Compound, Symmetry, Case, Theory, Remark, Result, observed
Y₂Ni₂Ga, Immm, r2SCAN-optimized geometry with lattice parameters a < b < c, r²SCAN, -, ballistic conductance per area (across the (111) plane) 0.550 ×10¹⁵ S/m², -
the reaction Ni(cyclo[CCHCHCHCH])* → Ni* + cyclo[CCHCHCHCH]* on Al/Ni-terminated NiAl(110), -, -, rev-vdW-DF2, this method missed its lab check; no saddle was found on the path, energy of the proposed path's top above the adsorbed reactant 0.96 eV, -
amorphous InGaZnO4, -, "O atom (bonded to 2 In, 1 Ga and 1 Zn; 3.13 Å from the defect) at an O vacancy (charge 0; the missing O was bonded to 3 In and 1 Ga; nearest metals In at 1.7 Å, In at 2.2 Å, Ga at 2.2 Å, In at 2.3 Å and Ga at 3.5 Å)", LAK on r2SCAN geometries, such values missed their lab check; a learned potential made the glass; it may ionize in a larger cell, quadrupole coupling C_Q of ¹⁷O 1.12 MHz, -
silicon, -, Coᵢ center, r2SCAN with HSE06 band edges, a lower state may be missing; less sure for a partly filled d or f shell, transition level above valence band (+1/0) 0.79 eV; transition level below conduction band (+1/0) 0.35 eV, "Si (Fd-3m): defect level above the valence band = 0.31 eV (for Co, donor, assigned to interstitial Co, site assignment unconfirmed)"